First-principles data

| crystal | space group | case | functional | remark | result |
|---|---|---|---|---|---|
| Zr₂SnSe₃Te₃ | P3m1, trigonal | - | PBEsol | doubtful: it includes the strain energy of another functional's geometry | E_f -0.80 eV atom⁻¹ |
| Ir₄P₄Te₃S | R3, rhombohedral | +3% biaxial strain in the (0001) plane | r²SCAN+D3(BJ) | - | E_strain 28.33 meV per atom; mean in-plane stress σ_∥ (positive = tensile) 8.178 GPa |
| In2CdF4 | I4/mmm | +2.4% biaxial strain in the (001) plane | rVV10 | - | theoretical band gap 1.27 eV |
| Y₂Au₃Si | R-3m, rhombohedral | - | r2SCAN | - | crystallographic density D_x 11.10 g/cm3; average nearest-neighbor distance 2.842 Å; unit-cell edge length a 5.636 Å; c lattice constant 13.00 Å; avg. NN distance at the Au site (12 neighbors) 3.003 Å |
| NaLa2TaO6 | P21/c | -0.8% biaxial strain in the (010) plane | r2SCAN | - | atomic volume 13.8 Å3/atom |
| TiCo₂Pt | P4/mmm, tetragonal | -0.75% biaxial strain in the (001) plane | mBEEF | doubtful | magnetization M 0.48 μB/atom |
| YBiV₂O₈ | I-4m2, tetragonal | - | HSE06 | - | lowest optical phonon frequency at Γ (imaginary shown as negative) 82.85 1/cm |
| TiRuGa | Imma | - | PBEsol | - | atomic volume 14.9 Å3/atom |